We ran r²SCAN on Au₄HfScSi₂ [Amm2, orthorhombic] (-2.4% biaxial strain in (001), no Poisson relaxation) and found that its computed band gap Eg is 0.00 eV.
When scheelite-type MoSrO₄ [I4₁/a, tetragonal] is calculated with HSE06+BSE, the binding energy of the lowest Q = 0 exciton is 1.689 eV, the lowest bright exciton energy is 3.871 eV and the RI at 589 nm (incl. excitons) is 2.057. In the lab, it shows a refractive index of 1.91 (at 589 nm).